Calculated properties

At the DD-PBE0 on HSE06 geometries level, an interstitial Ag atom (Agᵢ) in α-quartz silicon(IV) oxide (charge +2, spin 1/2, about C2 symmetry, nucleus: O with 2 Si at 1.63 to 1.66 Å and 1 Ag at 2.50 Å, 2.5 Å from the atom with the most spin, mean of 2 alike) shows an isotropic part of the ¹⁷O hyperfine tensor of -14.5 MHz, a uniaxial hyperfine constant b of the oxygen-17 nucleus (A∥ = a + 2b) of -3.92 MHz, an oxygen-17 quadrupole coupling constant (QCC) of -5.11 MHz and a spin density integrated over the atom's Voronoi cell of 0.018 electrons.
At the PBE0-D3(BJ)//ωB97X-D3(BJ) level, the gas-phase dissociative electron attachment e⁻ + PtMe2 → PtMe + CH3⁻ (remark: not checked against measurements; includes a large, rough spin-orbit shift) shows a 0 K thermochemical limit for the reaction of 2.74 eV.
At the HSE06 + Boltzmann transport with a constant mean free path level, BaPtSi3 (space group I4mm) (r2SCAN structure) (remark: the same calculation in r2SCAN missed its lab check) shows a Hall carrier density at 295 K from the absolute value of the average Hall coefficient of 3.68 ×10²² cm⁻³ and a Hall mobility at 295 K normalized to a 1 nm mean free path of 1.01 cm2/V·s.
At the optB88-vdW//rev-vdW-DF2 level, the reaction 9/2 [Cu(Me-amd)]2(g) + 13 Al(CH3)3(g) → Cu9Al4(s) + 9 Al(Me-amd)(CH3)2(g) + 21 CH3(g) (Me-amd: N,N'-dimethylacetamidinate) (remark: this method missed its lab check, putting depositions too far uphill) shows a reaction energy from total electronic energies of 16.90 eV, a ΔG at 200 °C with each gas at 1 bar of 6.75 eV, a ΔG at 300 °C with each gas at 1 bar of 4.97 eV and a ΔG at 400 °C with each gas at 1 bar of 3.20 eV.
According to harmonic transition-state theory on RPBE//rev-vdW-DF2, the reaction CNC(CH3)NC* → CNC(CH2)NC* + H* on Ru(0001) has a log10 k_fwd (s⁻¹) at 200 °C of -2.4, a log10 k_fwd (s⁻¹) at 300 °C of 0.1, a log10 k_fwd (s⁻¹) at 400 °C of 1.8 and a log10 of the backward rate constant in site⁻¹ s⁻¹ at 300 °C and unit coverages of 6.9.
According to r²SCAN+rVV10, a free-standing (100) film of 3 cation layers cut from rutile (P42/mnm) TiO2 (bare) (remark: not checked against measurements; the k-mesh can miss a band edge) has an average ionization potential of the two surfaces of 8.11 eV, a mean electron affinity of the two faces of 5.56 eV and a calculated band gap Eg (counting any surface states) of 2.55 eV.
At the ωB97M-V//ωB97X-D3(BJ) level, the gas-phase dissociative ionization e⁻ + SnMe2(vinyl) → SnMe2 + C2H3⁺ + 2 e⁻ (remark: not checked against measurements) shows a 0 K thermochemical limit for the reaction of 10.46 eV.
At the r²SCAN + Boltzmann transport level, MoPt2-type VNi₂ (remark: this method missed its lab check) shows an a-axis electron mean free path at 295 K, ρλ/ρph of 4.47 nm, a b-axis electron mean free path at 295 K, ρλ/ρph of 5.00 nm, an EMFP at 295 K, ∥ c (ρλ product / phonon-limited resistivity) of 4.70 nm, a current-weighted average electronic mean free path in the a direction at 295 K of 6.14 nm, an electron mean free path along [010], weighted by contribution to the current, at 295 K of 5.50 nm and a λe along c (current-weighted, T = 295 K) of 5.51 nm.